DFT results

compound & symmetry & method & remark & Ga$_{3}$Al$_{2}$P$_{5}$–Ga$_{3}$Al$_{2}$As$_{5}$ mixing energy (Cm endmembers as reference) [meV per atom] \\
\hline
Al$_{2}$As$_{4}$Ga$_{3}$P & Cm, monoclinic & r2SCAN & doubtful: it includes the strain energy of another functional's geometry & 5.375 \\